Calculated properties

1. a-InGaZnO4 obtained at a quenching rate of 270 K ps⁻¹, O atom (bonded to 3 In; to 3 In and 1 Zn without the defect; 3.86 Å from the defect) at interstitial H (charge -1; as a hydroxyl; nearest metals Zn at 2.2 Å, Zn at 2.3 Å, In at 2.5 Å, In at 2.6 Å and In at 2.7 Å): HSE06 on r2SCAN geometries (remark: such values missed their lab check; a learned potential made the glass; metals trap two of the electrons, and in HSE06 such forms are almost never as stable as charge +1; includes a lasting rearrangement of the glass) ¹⁷O quadrupole coupling C_Q (eQV_zz/h) 5.70 MHz
2. the Al-terminated θ-CuAl2(110) / 27.8 O atoms per nm² / Al2-terminated θ-CuAl2(110) junction, listed from the bottom up, close-packed rows parallel: RPBE (remark: the same calculation in r2SCAN missed its lab check; an idealized interface; the parted faces rebuild; a lower structure may exist) W_sep (weakest cleavage plane) 1.38 J m-2
3. layered hexagonal phase of AlN with an indium cation fraction of 4.17%, constrained to stay flat, fully relaxed, single Al46In2N48 SQS: HSE06 on r2SCAN+rVV10 geometries (remark: this method missed its lab check) theoretical band gap Eg (counting any defect levels) 4.40 eV
4. m-HfO2, Sc dopant on a Hf site, net spin moment: 1 μB for charge 0, 0 μB for charge -1: DD-r2SCAN (remark: the same atoms are lower as another defect; such values missed their lab check) effective vibrational energy ħΩ of the charge 0 state along the 0/-1 configuration coordinate 29 meV, ΔE_rel at q = -1, initial geometry q = 0 1.37 eV, Huang–Rhys factor for lattice relaxation after the charge-state change 0 → -1, evaluated in charge state -1 37, effective vibrational energy ħΩ of the charge -1 state along the 0/-1 configuration coordinate 32 meV, emission bandwidth at 0 K for electron capture by a center of charge 0 0.56 eV
5. bare Ge(100), with buckled dimers (p(2×2)), reaction Hf(NEtMe)4 → Hf(NEtMe)3* + NEtMe* (dissociative adsorption), 1.28 nm² cell: r2SCAN+rVV10 (remark: this method missed its lab check on barriers; a lower path may exist; crowded by its periodic images) barrier height referenced to the adsorbed state 0.98 eV, energy of the transition state above the separated reactants -1.80 eV, ΔE‡_rev 0.34 eV, overall reaction barrier, maximum energy rise from any state to a subsequent state 0.98 eV
6. polycrystalline NiAl conductor line in the CsCl structure with a 1 nm nonconducting liner, AR = 2 (depth/width), T = 295 K, fully diffuse walls (p = 0), grain size equal to line width: r2SCAN + a Boltzmann-Landauer line model (remark: not checked against measurements; some of the line model's inputs missed their lab checks; the comparison may favor copper; the grain boundaries' resistance may not be converged; the grain boundaries' resistance may depend on the cell) R_line/R_Cu (2 nm liner) in a 10 nm wide trench 1.33, R_line/R_Cu (2 nm liner) in a 20 nm wide trench 1.97, R_line/R_Cu (2 nm liner) in a 50 nm wide trench 2.54
7. methylated amorphous SiO2 as a model for SiOCH, with 2.8 Si–CH3 nm⁻² and 1.4 OH nm⁻², reaction PH2(tBu) → C4H10P* + H* (by P-H scission, with the H going to the surface's O, opening one of the surface's Si-O bonds; PH2(tBu) = (tert-butyl)phosphine), lateral cell area 1.45 nm², under 10 Pa of gas: transition-state theory on optB88-vdW//r2SCAN+rVV10 (remark: r2SCAN+rVV10 missed its lab check on sticking probabilities; one patch of a glass that a learned potential made; the product can fall back, so it assumes a further step that takes 1 s; the slab may have a lower form; with estimated vibrations) log10 of the net turnover frequency in s⁻¹ at 150 °C, neglecting competing reactions -32.3, log10 of the net turnover frequency in s⁻¹ at 250 °C, neglecting competing reactions -28.9, log10 of the net turnover frequency in s⁻¹ at 350 °C, neglecting competing reactions -26.5, log10 of the net turnover frequency in s⁻¹ at 450 °C, neglecting competing reactions -24.8
8. reaction Ta(CO)3* → Ta(CO)2* + CO* on ε-TaN(10-11): non-spin-polarized r2SCAN+rVV10//rev-vdW-DF2 (remark: the same calculation in rev-vdW-DF2 missed its lab check; these minima needn't be the lowest) forward energy barrier measured from the nearest reactant-side minimum along the reaction path 0.365 eV, reverse activation energy relative to the adjacent product-side local minimum 0.453 eV
9. gaseous C6H4Cl (SMILES Clc1cc[c]cc1): ωB97M-V//ωB97X-D3(BJ) (remark: not checked against measurements) adiabatic electron affinity 1.46 eV
10. the aqueous cleavage of the Si-H bond of Si(GeH3)(OH)2-H (a cluster model of SiGe) by water, 3 further explicit waters, in pure water, associative path: LC-ωPBE-D3(BJ)/SMD//B3LYP-D4 (remark: this method missed its lab check) Gibbs free energy barrier at 25 °C (largest rise from the reactants or any preceding minimum) 101.3 kJ/mol, common logarithm of the transition-state theory (TST) rate per bond per second in pure water at 25 °C -4.9
11. hexagonal CuI (P63mc): r2SCAN+rVV10//rev-vdW-DF2 (remark: not checked against measurements) E_form (from solid Cu and I₂ gas) -0.38 eV atom⁻¹
12. gas-phase dissociation Ta(NEt)I3⁺ → TaI3⁺ + NEt: ωB97M-V//ωB97X-D3(BJ) (remark: not checked against measurements) reaction energy for dissociation at 0 K 4.40 eV
13. 5-layer stack of WSe2 in AbA CaC BcB CbC BaB stacking, site order: bottom to top, uppercase = anion: optB86b-vdW (remark: not checked against measurements) average electrostatic potential at the atoms of layer 2 relative to those of layer 1 (layers numbered from the bottom) 58.5 mV, average electrostatic potential at the atoms of layer 3 relative to those of layer 2 (layers numbered from the bottom) 50.1 mV, average electrostatic potential at the atoms of layer 4 relative to those of layer 3 (layers numbered from the bottom) -0.1 mV, average electrostatic potential at the atoms of layer 5 relative to those of layer 4 (layers numbered from the bottom) -57.7 mV
14. silicon (100)-(2×1) with a single hydrogen on each dimer atom, after 5.1 H per nm² are replaced by bromine, removal of one surface atom as SiBr(g), simulation cell with a 1.18 nm² cross-section parallel to the surface: rev-vdW-DF2//r2SCAN+rVV10 (remark: not checked against measurements; an upper bound) E_rem, lowest value among the sites found, any ligands sourced from the surface 5.71 eV
15. atomic H adsorbed on AlN(10-10), with one F on each top Al and one H on each top N, coverage of 1.08 × 10¹⁴ cm⁻²: r2SCAN+rVV10 d_min(H_ads···H_surf), nonbonded 2.37 Å
16. gaseous WCl3, name: tungsten trichloride: ωB97M-V//ωB97X-D3(BJ) W 5d character of the orbital vacated on vertical ionization 73 %, Cl 3p character of the orbital vacated on vertical ionization 24 %, √⟨r²⟩ of the orbital emptied upon vertical ionization 1.6 Å
17. gas-phase dissociation SeEt2⁻ (in loosely held pieces) → SeEt + C2H5⁻: ωB97M-V//ωB97X-D3(BJ) (remark: not checked against measurements; the ion is at best metastable) reaction energy for dissociation at 0 K 2.15 eV
18. gaseous SiHClI2, name: chlorodiiodosilane: binary-encounter-Bethe (BEB) theory on Hartree-Fock orbitals with an ωB97M-V threshold (remark: not checked against measurements) total electron impact ionisation cross-section at 70 eV 16.0 Å², total electron impact ionisation cross-section at 100 eV 14.8 Å², total electron impact ionisation cross-section at 200 eV 10.9 Å², total electron impact ionisation cross-section at 500 eV 6.00 Å², total electron impact ionisation cross-section at 1000 eV 3.55 Å²
19. zinc-blende GaAs (F-43m), Cr dopant on a Ga site, net spin moment: 2 μB for charge +1, 3 μB for charge 0: r2SCAN meta-GGA (remark: may be a broken-symmetry spin state) generalized coordinate change ΔQ, charge states +1/0 2.46 amu^½ Å, maximum displacement of any atom between the q = +1 and q = 0 geometries 0.13 Å
20. gas-phase dissociation TiF3(NMe2)⁻ → TiF2(NMe2) + F⁻: ωB97M-V//ωB97X-D3(BJ) (remark: not checked against measurements) reaction energy for dissociation at 0 K 3.62 eV
21. BF3/Rh(111) adsorption system: rev-vdW-DF2 (remark: this method missed its lab check on binding energies) ΔG_ads (harmonic approximation, 200 °C, 10 Pa) 0.82 eV, ΔG_ads (harmonic approximation, 300 °C, 10 Pa) 1.03 eV, ΔG_ads (harmonic approximation, 400 °C, 10 Pa) 1.22 eV
22. [Co(NH3)5(H2O)]^3+ + NH3 <=> [Co(NH3)6]^3+ + H2O (aqueous): PBE0-D3(BJ)/SMD//B3LYP-D4 with 12 explicit outer waters (remark: the same calculation in ωB97M-V/SMD missed its lab check; the method's mean absolute error on like measurements is 2.2 log units) binding constant expressed as log10 K at 25 °C 6.6
23. Co(C2H5)Cl* → Co(C2H4)Cl* + H* on Co(0001): r2SCAN+rVV10//rev-vdW-DF2 (remark: this method puts whole depositions too far uphill) reaction energy with each species adsorbed separately -0.41 eV
24. amorphous GaZnO_x (Ga/Zn = 1/2), O atom (bonded to 2 Ga and 2 Zn at 1.84 to 2.42 Å), defect-free quenched configuration #1: LAK on r2SCAN geometries (remark: such values missed their lab check; a learned potential made the glass) ¹⁷O quadrupole coupling C_Q (eQV_zz/h) 4.42 MHz
25. hexafluoroacetylacetone (enol) adsorbed on bare NiSi(010), in the setting Pnma, whose b is the shortest axis, undissociated, 0.89 molecules/nm²: rev-vdW-DF2 (remark: may include a relaxation of the slab itself; the thin slab distorts; the surface is metastable, as it has a lower form) shortest bond from adsorbate C to surface Ni 2.02 Å
26. 4H-SiC, H interstitial, 4H polytype, charge state +1: GGA-PBEsol (remark: rough, as an atom is too loosely held to be harmonic; rough, as it relaxed to another structure than r2SCAN's; that move may be an artifact of one k-point; rough, as its distortion may be an artifact of one k-point) on-site IFC of H (softest axis) 1.6 eV/Å², on-site force constant of H along the intermediate principal axis 2.7 eV/Å², on-site IFC of H (stiffest axis) 21.6 eV/Å²
27. a 4-atom Cu cluster on TiN(111), with a full layer of O in the places of the next N, unreacted with the surface: GGA-PBEsol (remark: the same calculation in r2SCAN+rVV10 missed its lab check; an idealized termination) energy of the heaped or upright form less the flat-lying form -0.50 eV
28. zinc-blende BP (F-43m), Y on B's site: HSE06 hybrid DFT zero-phonon line for electron capture in charge state +1 1.12 eV, lattice relaxation energy for electron capture by the +1 charge state 0.14 eV, avg. phonon energy (e⁻ capture at q = +1) 52 meV, HR factor S, lower limit (e⁻ capture, charge state +1) 2.7, classical barrier for electron capture by multiphonon emission at a center of charge +1 1.68 eV, luminescence peak if a centre of charge +1 captures an electron radiatively 0.98 eV
29. bare Pt(111), one impact of a neutral 4 eV Xe atom, incident at 45° from the normal, on a line that passes 1.30 Å from Pt at the top and 0.93 Å from Pt at the top, slab at 0 K: r2SCAN molecular dynamics (remark: not checked against measurements; one trajectory, not a mean) outgoing kinetic energy of the scattered xenon projectile 2.15 eV, kinetic energy of reflected xenon normalised to its impact energy (E/E0) 53.7 %, angle of reflection θr of Xe relative to the normal 53 degrees, angular deflection of the scattered xenon from its initial direction 83 degrees
30. the gas-phase reaction Ir(acac)(CO)2 → Ir(CO)2 + acac, acac: acetylacetonato: CCSD(T)//PBE0-D3(BJ) (remark: not checked against measurements; spin-orbit coupling is treated only roughly) bond dissociation energy at 298 K (as an enthalpy) 439.6 kJ/mol
31. CH2NH2* → CH2NH* + H* on Cu(111): rev-vdW-DF2 stretched N-H bond length in the TS geometry (bond breaking) 1.47 Å, ν_imag of the transition state (magnitude, slab frozen) 1146 cm⁻¹, net atomic Bader charges summed over the adsorbate in the transition state 0.21 e, ΔZPE‡ (forward) -0.26 eV
32. a shorted capacitor of polar (Pca21) Hf0.5Zr0.5O2 (001) between IrAl(110) electrodes, 8 cation planes thick, ordered alloy, CsCl-type IrAl strained to fit the film, abrupt single-domain model, polarization counted from cubic fluorite, polarized from bottom to top, with one O vacancy in the outermost layer at the bottom interface, one per 79 Å², neutral cell, planes counted from the interface that the polarization points away from: r2SCAN+rVV10 (remark: not checked against measurements) N(EF) in cation plane 7 0.0040 per eV per cation, N(EF) in cation plane 8 0.066 per eV per cation